{"compound": "PtAl3", "space_group": "P21/m", "method": "DFT (r2SCAN)", "imaginary part of the dielectric constant due to interband transitions at 0.5 eV": 28, "imaginary part of the dielectric constant due to interband transitions at 0.75 eV": 35, "imaginary part of the dielectric constant due to interband transitions at 1 eV": 27, "imaginary part of the dielectric constant due to interband transitions at 1.25 eV": 30, "imaginary part of the dielectric constant due to interband transitions at 1.5 eV": 34, "imaginary part of the dielectric constant due to interband transitions at 2 eV": 23}
{"compound": "AuBi4Te7", "space_group": "P-3m1", "method": "r2SCAN+rVV10", "imaginary part of the dielectric constant due to interband transitions at 3 eV": 20, "imaginary part of the dielectric constant due to interband transitions at 5 eV": 2.7}
{"compound": "Re2ScO6", "space_group": "P21/c", "method": "DFT (r2SCAN)", "imaginary part of the dielectric constant due to interband transitions at 3 eV": 2.6, "imaginary part of the dielectric constant due to interband transitions at 5 eV": 5.5}
{"compound": "TiZrHf", "space_group": "P-6m2", "method": "DFT (r2SCAN)", "imaginary part of the dielectric constant due to interband transitions at 0.5 eV": 75, "imaginary part of the dielectric constant due to interband transitions at 0.75 eV": 59, "imaginary part of the dielectric constant due to interband transitions at 1 eV": 42, "imaginary part of the dielectric constant due to interband transitions at 1.25 eV": 34, "imaginary part of the dielectric constant due to interband transitions at 1.5 eV": 30, "imaginary part of the dielectric constant due to interband transitions at 2 eV": 27}
{"compound": "AlTi", "space_group": "I41/amd", "method": "DFT (r2SCAN)", "imaginary part of the dielectric constant due to interband transitions at 0.5 eV": 46, "imaginary part of the dielectric constant due to interband transitions at 0.75 eV": 42, "imaginary part of the dielectric constant due to interband transitions at 1 eV": 39, "imaginary part of the dielectric constant due to interband transitions at 1.25 eV": 30, "imaginary part of the dielectric constant due to interband transitions at 1.5 eV": 25, "imaginary part of the dielectric constant due to interband transitions at 2 eV": 22}
{"compound": "NbTa", "space_group": "Fd-3m", "method": "DFT (r2SCAN)", "imaginary part of the dielectric constant due to interband transitions at 0.5 eV": 7.3, "imaginary part of the dielectric constant due to interband transitions at 0.75 eV": 5.0, "imaginary part of the dielectric constant due to interband transitions at 1 eV": 6.6, "imaginary part of the dielectric constant due to interband transitions at 1.25 eV": 8.6, "imaginary part of the dielectric constant due to interband transitions at 1.5 eV": 8.9, "imaginary part of the dielectric constant due to interband transitions at 2 eV": 9.9}
{"compound": "BiAg2Sr2As", "space_group": "P-6m2", "method": "r2SCAN+rVV10", "imaginary part of the dielectric constant due to interband transitions at 0.5 eV": 4.6, "imaginary part of the dielectric constant due to interband transitions at 0.75 eV": 3.8, "imaginary part of the dielectric constant due to interband transitions at 1 eV": 4.3, "imaginary part of the dielectric constant due to interband transitions at 1.25 eV": 5.8, "imaginary part of the dielectric constant due to interband transitions at 1.5 eV": 5.8, "imaginary part of the dielectric constant due to interband transitions at 2 eV": 8.0}
{"compound": "Nb3GaSi", "space_group": "Cmmm", "method": "DFT (r2SCAN)", "imaginary part of the dielectric constant due to interband transitions at 3 eV": 20, "imaginary part of the dielectric constant due to interband transitions at 5 eV": 11}
{"compound": "In2Pd", "space_group": "Fm-3m", "method": "DFT (r2SCAN)", "imaginary part of the dielectric constant due to interband transitions at 3 eV": 7.6, "imaginary part of the dielectric constant due to interband transitions at 5 eV": 4.1}
{"compound": "ScRhCuSn", "space_group": "F-43m", "method": "DFT (r2SCAN)", "imaginary part of the dielectric constant due to interband transitions at 0.5 eV": 44, "imaginary part of the dielectric constant due to interband transitions at 0.75 eV": 24, "imaginary part of the dielectric constant due to interband transitions at 1 eV": 12, "imaginary part of the dielectric constant due to interband transitions at 1.25 eV": 7.4, "imaginary part of the dielectric constant due to interband transitions at 1.5 eV": 23, "imaginary part of the dielectric constant due to interband transitions at 2 eV": 14}
{"compound": "ZnScLa2O", "space_group": "P4/mmm", "method": "DFT (r2SCAN)", "imaginary part of the dielectric constant due to interband transitions at 3 eV": 8.6, "imaginary part of the dielectric constant due to interband transitions at 5 eV": 4.7}
{"compound": "Y2AuSb4", "space_group": "P-4m2", "method": "r2SCAN+rVV10", "imaginary part of the dielectric constant due to interband transitions at 3 eV": 14, "imaginary part of the dielectric constant due to interband transitions at 5 eV": 7.7}
{"compound": "HfTiPd", "space_group": "P4/mmm", "method": "DFT (r2SCAN)", "imaginary part of the dielectric constant due to interband transitions at 0.5 eV": 43, "imaginary part of the dielectric constant due to interband transitions at 0.75 eV": 41, "imaginary part of the dielectric constant due to interband transitions at 1 eV": 31, "imaginary part of the dielectric constant due to interband transitions at 1.25 eV": 29, "imaginary part of the dielectric constant due to interband transitions at 1.5 eV": 33, "imaginary part of the dielectric constant due to interband transitions at 2 eV": 30}
{"compound": "NiBaN", "space_group": "P4/mmm", "method": "DFT (r2SCAN)", "imaginary part of the dielectric constant due to interband transitions at 0.5 eV": 4.4, "imaginary part of the dielectric constant due to interband transitions at 0.75 eV": 3.8, "imaginary part of the dielectric constant due to interband transitions at 1 eV": 5.2, "imaginary part of the dielectric constant due to interband transitions at 1.25 eV": 7.1, "imaginary part of the dielectric constant due to interband transitions at 1.5 eV": 7.2, "imaginary part of the dielectric constant due to interband transitions at 2 eV": 4.0}
{"compound": "Al12Ni7Mg2", "space_group": "P-6", "method": "DFT (r2SCAN)", "imaginary part of the dielectric constant due to interband transitions at 3 eV": 18, "imaginary part of the dielectric constant due to interband transitions at 5 eV": 9.3}
{"compound": "Y2RuPtAl4", "space_group": "Amm2", "method": "DFT (r2SCAN)", "imaginary part of the dielectric constant due to interband transitions at 3 eV": 13, "imaginary part of the dielectric constant due to interband transitions at 5 eV": 7.7}
{"compound": "Sn3AsTeS", "space_group": "P21/m", "method": "r2SCAN+rVV10", "imaginary part of the dielectric constant due to interband transitions at 3 eV": 15, "imaginary part of the dielectric constant due to interband transitions at 5 eV": 7.0}
{"compound": "AlSr", "space_group": "Cmcm", "method": "DFT (r2SCAN)", "imaginary part of the dielectric constant due to interband transitions at 0.5 eV": 23, "imaginary part of the dielectric constant due to interband transitions at 0.75 eV": 17, "imaginary part of the dielectric constant due to interband transitions at 1 eV": 19, "imaginary part of the dielectric constant due to interband transitions at 1.25 eV": 22, "imaginary part of the dielectric constant due to interband transitions at 1.5 eV": 15, "imaginary part of the dielectric constant due to interband transitions at 2 eV": 11}
{"compound": "AuSr", "space_group": "Pnma", "method": "DFT (r2SCAN)", "imaginary part of the dielectric constant due to interband transitions at 0.5 eV": 33, "imaginary part of the dielectric constant due to interband transitions at 0.75 eV": 35, "imaginary part of the dielectric constant due to interband transitions at 1 eV": 39, "imaginary part of the dielectric constant due to interband transitions at 1.25 eV": 26, "imaginary part of the dielectric constant due to interband transitions at 1.5 eV": 15, "imaginary part of the dielectric constant due to interband transitions at 2 eV": 6.8}
{"compound": "NiGaAl", "space_group": "Pnma", "method": "DFT (r2SCAN)", "imaginary part of the dielectric constant due to interband transitions at 0.5 eV": 45, "imaginary part of the dielectric constant due to interband transitions at 0.75 eV": 32, "imaginary part of the dielectric constant due to interband transitions at 1 eV": 21, "imaginary part of the dielectric constant due to interband transitions at 1.25 eV": 17, "imaginary part of the dielectric constant due to interband transitions at 1.5 eV": 17, "imaginary part of the dielectric constant due to interband transitions at 2 eV": 12}
{"compound": "NiFeV2", "space_group": "P4/mmm", "method": "DFT (r2SCAN)", "imaginary part of the dielectric constant due to interband transitions at 0.5 eV": 63, "imaginary part of the dielectric constant due to interband transitions at 0.75 eV": 43, "imaginary part of the dielectric constant due to interband transitions at 1 eV": 37, "imaginary part of the dielectric constant due to interband transitions at 1.25 eV": 33, "imaginary part of the dielectric constant due to interband transitions at 1.5 eV": 24, "imaginary part of the dielectric constant due to interband transitions at 2 eV": 20}
{"compound": "Pt2Ge", "space_group": "I4/mmm", "method": "DFT (r2SCAN)", "imaginary part of the dielectric constant due to interband transitions at 3 eV": 11, "imaginary part of the dielectric constant due to interband transitions at 5 eV": 7.8}
{"compound": "SrGa3Sn", "space_group": "Imm2", "method": "DFT (r2SCAN)", "imaginary part of the dielectric constant due to interband transitions at 0.5 eV": 29, "imaginary part of the dielectric constant due to interband transitions at 0.75 eV": 19, "imaginary part of the dielectric constant due to interband transitions at 1 eV": 19, "imaginary part of the dielectric constant due to interband transitions at 1.25 eV": 22, "imaginary part of the dielectric constant due to interband transitions at 1.5 eV": 21, "imaginary part of the dielectric constant due to interband transitions at 2 eV": 25}
{"compound": "VHfCAs", "space_group": "P-3m1", "method": "DFT (r2SCAN)", "imaginary part of the dielectric constant due to interband transitions at 0.5 eV": 51, "imaginary part of the dielectric constant due to interband transitions at 0.75 eV": 54, "imaginary part of the dielectric constant due to interband transitions at 1 eV": 41, "imaginary part of the dielectric constant due to interband transitions at 1.25 eV": 32, "imaginary part of the dielectric constant due to interband transitions at 1.5 eV": 28, "imaginary part of the dielectric constant due to interband transitions at 2 eV": 19}
{"compound": "Co2LuGe2", "space_group": "I4/mmm", "method": "DFT (r2SCAN)", "imaginary part of the dielectric constant due to interband transitions at 3 eV": 12, "imaginary part of the dielectric constant due to interband transitions at 5 eV": 8.2}
{"compound": "Cu10Ni2Ca", "space_group": "Fmmm", "method": "DFT (r2SCAN)", "imaginary part of the dielectric constant due to interband transitions at 0.5 eV": 89, "imaginary part of the dielectric constant due to interband transitions at 0.75 eV": 51, "imaginary part of the dielectric constant due to interband transitions at 1 eV": 35, "imaginary part of the dielectric constant due to interband transitions at 1.25 eV": 28, "imaginary part of the dielectric constant due to interband transitions at 1.5 eV": 21, "imaginary part of the dielectric constant due to interband transitions at 2 eV": 15}
{"compound": "Ag2Mg4Y", "space_group": "Cmmm", "method": "DFT (r2SCAN)", "imaginary part of the dielectric constant due to interband transitions at 0.5 eV": 76, "imaginary part of the dielectric constant due to interband transitions at 0.75 eV": 36, "imaginary part of the dielectric constant due to interband transitions at 1 eV": 15, "imaginary part of the dielectric constant due to interband transitions at 1.25 eV": 14, "imaginary part of the dielectric constant due to interband transitions at 1.5 eV": 16, "imaginary part of the dielectric constant due to interband transitions at 2 eV": 16}
{"compound": "ScSe5", "space_group": "Cmcm", "method": "r2SCAN+rVV10", "imaginary part of the dielectric constant due to interband transitions at 0.5 eV": 11, "imaginary part of the dielectric constant due to interband transitions at 0.75 eV": 16, "imaginary part of the dielectric constant due to interband transitions at 1 eV": 7.9, "imaginary part of the dielectric constant due to interband transitions at 1.25 eV": 5.9, "imaginary part of the dielectric constant due to interband transitions at 1.5 eV": 10, "imaginary part of the dielectric constant due to interband transitions at 2 eV": 13}
{"compound": "Mo2AlB2", "space_group": "P4/mbm", "method": "DFT (r2SCAN)", "imaginary part of the dielectric constant due to interband transitions at 0.5 eV": 15, "imaginary part of the dielectric constant due to interband transitions at 0.75 eV": 12, "imaginary part of the dielectric constant due to interband transitions at 1 eV": 11, "imaginary part of the dielectric constant due to interband transitions at 1.25 eV": 9.7, "imaginary part of the dielectric constant due to interband transitions at 1.5 eV": 7.4, "imaginary part of the dielectric constant due to interband transitions at 2 eV": 15}
{"compound": "InLa4", "space_group": "I4/m", "method": "DFT (r2SCAN)", "imaginary part of the dielectric constant due to interband transitions at 0.5 eV": 85, "imaginary part of the dielectric constant due to interband transitions at 0.75 eV": 69, "imaginary part of the dielectric constant due to interband transitions at 1 eV": 55, "imaginary part of the dielectric constant due to interband transitions at 1.25 eV": 45, "imaginary part of the dielectric constant due to interband transitions at 1.5 eV": 39, "imaginary part of the dielectric constant due to interband transitions at 2 eV": 24}
{"compound": "Bi8Ni8SI", "space_group": "P4", "method": "DFT (r2SCAN)", "imaginary part of the dielectric constant due to interband transitions at 3 eV": 14, "imaginary part of the dielectric constant due to interband transitions at 5 eV": 8.4}
{"compound": "Nb2TaTi4", "space_group": "P-1", "method": "DFT (r2SCAN)", "imaginary part of the dielectric constant due to interband transitions at 0.5 eV": 142, "imaginary part of the dielectric constant due to interband transitions at 0.75 eV": 79, "imaginary part of the dielectric constant due to interband transitions at 1 eV": 50, "imaginary part of the dielectric constant due to interband transitions at 1.25 eV": 34, "imaginary part of the dielectric constant due to interband transitions at 1.5 eV": 23, "imaginary part of the dielectric constant due to interband transitions at 2 eV": 17}